{"formula": "fluorine-doped 2H-MoS₂ (P63/mmc) at a doping concentration of 2.3×10²¹ cm⁻³ (6.25% of S sites)", "case": "bulk layered crystal, periodic array of neutral dopants, at the undoped r2SCAN+rVV10 lattice, site symmetry m, no spin-orbit coupling", "xc": "TASK on r2SCAN+rVV10 geometries", "remark": "not checked against measurements; another form is close in energy, and other methods may prefer it", "energy of the conduction valley at K relative to the valley between Γ and K (undoped host) [eV]": -0.071, "change on doping in the energy of the conduction valley at K relative to the valley between Γ and K [eV]": -0.024}
{"formula": "iodine-doped 2H-MoS₂ (P63/mmc) at a doping concentration of 2.3×10²¹ cm⁻³ (6.25% of S sites)", "case": "bulk layered crystal, periodic array of neutral dopants, at the undoped r2SCAN+rVV10 lattice, no spin-orbit coupling", "xc": "TASK on r2SCAN+rVV10 geometries", "remark": "not checked against measurements; its carriers are neither clearly free nor bound", "energy of the conduction valley at K relative to the valley between Γ and K (undoped host) [eV]": -0.072, "change on doping in the energy of the conduction valley at K relative to the valley between Γ and K [eV]": 0.269}